Simulation summary

hexagonal BaNiO₃ in P6₃mc, hexagonal by HSE12 => calculated band gap 3.58 eV
tetragonal CuAl₆ in I4/mmm, tetragonal by r2SCAN => density of states within about 0.4 eV of the Fermi level 0.325 states/eV per atom
tetragonal VNbO₄ (001) in I4₁/a, tetragonal, 10.1-Å-thick slab by PBEsol => largest spin moment on one atom 1.544 μB
rhombohedral Zr₆Mn₇ in R3̄m, rhombohedral by PBEsol => density of states within about 0.4 eV of the Fermi level 1.238 states/eV per atom, shear modulus (Hill average) 28.97 GPa, Young's modulus (Hill average) 82.33 GPa, elastic constant C11 218.3 GPa, elastic constant C12 186.5 GPa, elastic constant C13 126.1 GPa
monoclinic NbW₃Mo₆ in P2₁/m, monoclinic by r2SCAN-L => density of states within about 0.4 eV of the Fermi level 0.521 states/eV per atom
tetragonal WPtCu (100) in P4/nmm, tetragonal, 4.1-Å-thick slab by LDA (remark: doubtful: it includes the strain energy of another functional's geometry) => surface energy 2.88 J/m²
monoclinic Ag₂ZnIn₂S₅ (010) in Cm, monoclinic, 6.0-Å-thick slab by PBEsol+D3 => electron affinity 4.77 eV
orthorhombic KNaCu₂S₂ in Imm2, orthorhombic by SCAN+rVV10 (remark: doubtful: it includes the strain energy of another functional's geometry) => energy of formation -0.82 eV per atom